With PET-MAD corrected by r²SCAN, by classical dynamics, we obtain for LaBi₃O₆ (P2/c, no. 13) (element: O, temperature: 1200, vacancies: 2) a log10 of the O tracer diffusion coefficient (or its upper bound) at 1200 K with 2% O vacancies, from MD with a DFT-corrected potential of -5.08 cm²/s, a base-10 logarithm of the partial ionic conductivity of oxygen at 1200 K with 2% of O sites unoccupied (value or upper bound) of 0.34 log₁₀ of S/cm and an Arrhenius barrier E_act for O diffusion at a vacancy fraction of 2% on O sites, by MD with a DFT-corrected force field of 0.46 eV.